Computed values

When Al2InGa2P3As2 in Cm is calculated with PBE+D3(BJ) (remark: doubtful: it includes the strain energy of another functional's geometry), the formation enthalpy is -0.36 eV/atom.

When Cl substituting for O (4-fold site) in LaLuO3 in Pnma (8.33% Cl) is calculated with HSE06 (remark: doubtful), the total spin magnetic moment of the cell is 0.500 μB and the max. atomic spin moment m_s is 0.070 μB.

When MgTiCo6C2 (magnesium titanium cobalt carbide) in P4/mmm is calculated with PBEsol, the electronic DOS in a window of about ±0.4 eV centered on the Fermi energy is 0.625 states/eV per atom.

We ran r²SCAN on a (010) slab of PtCu5 intermetallic in C2/m (11.8 Å slab) and found that its vacuum work function is 4.49 eV.